Calculated properties

BaTm2O4 [Pnma] / DFT (r2SCAN) / mass density: 8.57 g/cm3 / decomposition energy ΔEd (compound minus competing phases): -4 meV atom⁻¹
Be2SnGeP4 [I-4] / DFT (r2SCAN) / net magnetic moment μ: 0.00 μB/atom
K3GaWN4 [Pnna] / DFT (PBEsol) / bulk modulus: 41 GPa
Rb2MgCl4 [I4/mmm] / hybrid DFT (HSE06) / computed VBM–CBM gap: 6.16 eV
NbSbO5 [Cc] / DFT (PBEsol) / mass density: 5.91 g/cm3 / decomposition energy ΔEd (compound minus competing phases): -21 meV atom⁻¹
claudetite (As2O3) [P2_1/c] / hybrid DFT (HSE06) / computed VBM–CBM gap: 5.06 eV [measured: band gap = 4.0 eV (monoclinic)]
MgAl2Ta2WN6 [Cmcm], (010) surface / DFT (r2SCAN) / surface energy: 2.57 J m-2
ZnInGaSnN4 [I-4] / DFT (r2SCAN) / formation energy: -0.21 eV atom⁻¹